First-principles data

Compound & Symmetry & Theory & Remark & Elastic modulus C44 [GPa] & VRH Poisson's ratio & Longitudinal sound speed in the polycrystalline material [km s⁻¹] & Transverse acoustic velocity v_T in polycrystalline form [km s⁻¹] & Θ_D (elastic) [K] \\
\hline
V7Cu & I4/mmm & PET-OMat-S (machine-learned potential) & - & 20.57 & 0.409 & 5.666 & 2.227 & 317.1 \\
CoFe3Mn & No. 107 & SevenNet-l3i5 (machine-learned potential) & doubtful: it relaxed to a cell whose proportions differ from the given one's by over 8% & 134.4 & 0.360 & 6.390 & 2.992 & 442.8 \\
Ag5Hf & No. 123 & MACE-MPA-0 (machine-learned potential) & - & 51.44 & 0.385 & 3.298 & 1.426 & 180.7 \\
Mg4Pd3Zn & R-3m & PET-MAD-S 1.6 (machine-learned potential) & - & 26.67 & 0.345 & 4.360 & 2.119 & 281.4 \\
CrRh6Pt & P4/mmm & SevenNet-l3i5 (machine-learned potential) & - & 130.3 & 0.348 & 5.437 & 2.624 & 362.9 \\
AuAgCo4Y6 & No. 139 & r²SCAN & doubtful & 38.57 & 0.285 & 4.248 & 2.330 & 280.9 \\
Pt7Au2 & No. 162 & MACE-MPA-0 (machine-learned potential) & - & 36.21 & 0.403 & 3.729 & 1.504 & 200.7 \\
ZnHfF6 & P-31c & SevenNet-0 (machine-learned potential) & - & 33.51 & 0.137 & 3.546 & 2.299 & 306.1 \\